crystal  symmetry  system  functional  remark  ⁹¹Zr Fermi contact term A_iso [MHz]
monoclinic ZrO2  P21/c  Al on Zr's site next to Sc on Zr's site, charge -1, spin 1/2, about C1 symmetry, nucleus: Zr with 7 O at 2.06 to 2.31 Å, 4.01 Å from the atom with the most spin  DD-PBE0 on HSE06 geometries  this charge is never the stable one; the isotropic part is numerically unsure by about 3 MHz; the isotropic part lacks core polarization  -0.61
ordered Hf0.5Zr0.5O2  No. 7  La–F defect pair (La(Zr)–F(O)), polar orthorhombic phase, Hf and Zr in alternate (001) planes, charge -1, spin 1/2, on the O site with 1 Hf and 2 Zr at a mean 2.11 Å, about C1 symmetry, nucleus: Zr with 6 O at 2.11 to 2.42 Å and 1 F at 2.17 Å, with the most spin  HSE06  hardly checked against measurements for such a metal; this charge is never the stable one; much of the isotropic part may be the PAW potential's error; the isotropic part is numerically unsure by about 3 MHz; the orbital term is left out, and may be large; the isotropic part lacks core polarization  83.0